Simulation summary

Al1 Hf1 Ni4 in No. 216; r2SCAN meta-GGA; perceptual lightness L*: 78; a* coordinate in CIELAB color space: 1; b*: 0.00; CIELAB chroma C*: 1
Fe1 Se1 Te1 in No. 31; r2SCAN meta-GGA; electronic DOS at the Fermi energy: 0.29 per eV per atom